Simulation summary

* HfSeH2 [R3m, no. 160], under biaxial strain of -0.75% in the (0001) plane: DD-r2SCANH calculated direct band gap 1.298 eV
* Cs2AuBr [R-3m, no. 166], fixed Cs2AuCl cell: HSE06 hybrid DFT calculated direct band gap 3.725 eV
* ZnO [R3m]: DFT (PBEsol) calculated bandgap energy 0.65 eV [experimental value: ZnO (phase not stated): band gap = 3.2 eV (probably optical gap)]
* CaSn2 [Cmcm, no. 63]: DFT (PBEsol) bulk modulus 45 GPa
* L10 NbIr: OFR2 density of states within about 0.2 eV of the Fermi energy 0.799 states/eV per atom, average Fermi velocity 6.234 10⁵ m/s
* TiNi6In [P4/mmm, no. 123]: r2SCAN meta-GGA phonon resistivity ρph perpendicular to c at room temperature 16.57 μΩ-cm, phonon resistivity ρph parallel to c at room temperature 21.39 μΩ-cm, electron-phonon coupling strength λ 0.123, electronic mean free path ℓ at room temperature 12.64 nm
* YZr3N4 [Pm-3m, no. 221]: PET-OMAD-S (machine-learned potential) (remark: without LO-TO splitting) maximum zone-center phonon frequency (no LO-TO splitting) 562 cm⁻¹
* HfNb2WP4 [Pmm2]: OFR2 volume per atom 15.8 Å3/atom
* ilmenite-type ZnSnO3 [R-3]: rigid-ion Morse (force field) lowest q = 0 optical phonon frequency ν_opt (minus sign if imaginary) 128.8 cm⁻¹
* BeAlSiP3 [Cc, no. 9]: r2SCAN meta-GGA ΔHf -0.52 eV atom⁻¹
* In2GaAl2P5 [I-4m2]: PET-MAD-S 1.6 (machine-learned potential) (remark: without LO-TO splitting) maximum zone-center phonon frequency (no LO-TO splitting) 446 cm⁻¹
* Ti2SiN [R3m, no. 160]: DFT (PBEsol) lowest q = 0 optical phonon frequency ν_opt (minus sign if imaginary) 203.1 cm⁻¹, phonon resistivity ρph perpendicular to c at room temperature 7.803 μΩ-cm, phonon resistivity ρph parallel to c at room temperature 52.72 μΩ-cm, electron-phonon coupling strength λ 0.223, electronic mean free path ℓ at room temperature 13.22 nm